Computed values

## Ta at the Σ3 (112)[1-10] symmetric tilt grain boundary (coherent twin) in bcc W, segregant areal density 1.36 nm^-2
DFT (r2SCAN) results
remark: this method missed its lab check; the solute's site lies off the boundary plane
segregation energy at the most stable site, relative to the most stable site in bulk W (negative = bound): 0.02 eV